First-principles data

Q: What does rev-vdW-DF2 give for GeCl4 adsorbate on a clean CoSi2(111) substrate ending in a Si/Co/Si trilayer (coverage 0.91 × 10¹⁴ cm⁻², molecular state) (remark: not checked against measurements; at best metastable, as a reacted form is lower in r2SCAN+rVV10)?
A: The adsorption energy, defined as E(adsorbate/surface) − E(surface) − E(free adsorbate) is -0.41 eV.

Q: What does LC-ωPBE-D3(BJ)/SMD//B3LYP-D4 give for HF2⁻-induced Si–Si cleavage of SiH2(OH)-SiH2OH in water (cluster model for Si) (3 added explicit waters, c(etchant) = 1 mol/L, along the associative path) (remark: this method missed its lab check; the change with temperature is unreliable)?
A: The decadic logarithm of the Eyring–Polanyi rate per bond in s⁻¹ at 80 °C with etchant at 1 mol dm⁻³ is -1.8.

Q: What does PBE0-D3(BJ)//ωB97X-D3(BJ) give for the vapor-phase conversion of Ir(acac)(CO) into IrH(CH3O)(acac)(CO) by oxidative addition of CH3OH (acac: acetylacetonate) (remark: the same calculation in ωB97M-V missed its lab check on transition metals' reaction enthalpies)?
A: The ΔH of reaction at 298 K is -121.0 kJ mol⁻¹.

Task: estimate the DD-PBE0 on HSE06 geometries result for Ge on Zr's site in monoclinic ZrO2 (P21/c) (charge +1, spin 1/2, about C1 symmetry).
Answer: sum of Ge atomic spin populations 0.00 electrons, sum of O atomic spin populations 1.04 electrons and sum of Zr atomic spin populations -0.04 electrons

Q: What does LDA give for Ga/F co-doped SrHfO3 perovskite (1 Ga replacing Hf and 1 F replacing O per 8 f.u.) (lowest-energy config. found, stress σ = 0, s.g. P1) (remark: not checked against measurements)?
A: The computed E_gap is 4.2 eV.

Q: What does scalar-relativistic r2SCAN give for an isolated neutral Co–As atom pair (lowest unrestricted SCF solution located)?
A: The twice the total spin projection (2S_z) at 1.3 Å is 0.00, the twice the total spin projection (2S_z) at 1.4 Å is 0.00, the twice the total spin projection (2S_z) at 1.5 Å is 0.00, the twice the total spin projection (2S_z) at 1.6 Å is 2 and the twice the total spin projection (2S_z) at 2 Å is 4.

Q: What does GGA-PBEsol give for adsorbed atomic F on the (111) surface of Cu (Fm-3m) (unreconstructed, with the B step (close-packed, with a triangular microfacet), on the vicinal (332) surface with terraces 11.7 Å wide, one F per 7.6 Å of step, with F at the step, in an hcp hollow, bonded to 1 Cu of the step's edge and 2 Cu of the terrace) (remark: not checked against measurements; on a coarse k-mesh; may be a saddle)?
A: The relative energy ΔE with respect to the preferred site at the step is 0.29 eV.

Q: What does LAK on r2SCAN geometries give for an O atom (bonded to 1 In and 2 Ga; 3.17 Å from the defect) at interstitial H (charge +1; as a hydroxyl; nearest metals Ga at 2.5 Å, Ga at 2.7 Å, In at 2.8 Å, Ga at 3.3 Å and Ga at 3.9 Å) in low-density amorphous structure of InGaZnO4 at 4.75 grams per cubic centimetre (remark: such values missed their lab check; a learned potential made the glass; includes a lasting rearrangement of the glass)?
A: The C_Q (e²qQ/h) of ¹⁷O is 5.27 MHz.

Q: What does r2SCAN+rVV10//rev-vdW-DF2 give for C2H4/MoSi2(110) (tetragonal phase, Mo/Si-terminated) (remark: the same calculation in rev-vdW-DF2 missed its lab check on binding energies)?
A: The harmonic ΔG_ads at 200 °C, 10 Pa is -0.18 eV, the harmonic ΔG_ads at 300 °C, 10 Pa is 0.09 eV and the harmonic ΔG_ads at 400 °C, 10 Pa is 0.36 eV.

Task: estimate the HSE06 (relaxed in HSE06) result for an H-occupied O vacancy in amorphous In-Ga oxide with In:Ga = 1:5 (remark: a learned potential made the glass; not checked against measurements).
Answer: std. dev. of ΔEr per H over sites, vacancy filled from H2 gas, charge 0 when empty and +1 when filled, Fermi level at the conduction band minimum 0.37 eV and std. dev. of ΔEr per H over sites, vacancy filled from H2 gas, charge +2 when empty and +1 when filled, Fermi level at the conduction band minimum 0.62 eV

Q: What does r2SCAN with HSE06 band edges give for gallium-site zirconium in zincblende gallium phosphide (F-43m, No. 216) (remark: this method missed its lab check on levels)?
A: The zero-phonon line energy E_ZPL for capture of a hole by the defect with charge 0 is 1.33 eV, the reorganization energy for hole capture by the q = 0 defect is 0.11 eV and the spectral width of the emission at T = 300 K (h⁺ capture, initial q = 0) is 0.18 eV.

Q: What does HSE give for the tantalum interstitial in diamond cubic silicon (Δμi = 0 for all elements, relative to the elemental phases) (remark: a lower state may be missing; a hybrid suits this metal reservoir poorly; not checked against measurements)?
A: The formation energy (EF = Eg/2) is 3.07 eV, the ground-state defect charge for EF − EV = Eg/2 is 0.00 e, the energy of formation for net charge +2 with the electron chemical potential at the VBM is 2.18 eV, the energy of formation for net charge +1 with the electron chemical potential at the VBM is 2.52 eV, the energy of formation for net charge 0 with the electron chemical potential at the VBM is 3.07 eV and the energy of formation for net charge -1 with the electron chemical potential at the VBM is 4.09 eV.